Simulation summary

DD-PBE0 on HSE06 geometries run on β-silicon nitride, Feᵢ, charge +2, spin 2, about Ci symmetry, nucleus: Si with 4 N at 1.70 to 1.77 Å, 2.83 Å from the atom with the most spin, mean of 2 alike, the higher in isotropic coupling's size of 2 such finished: atomic spin population (Voronoi partitioning) = -0.001 electrons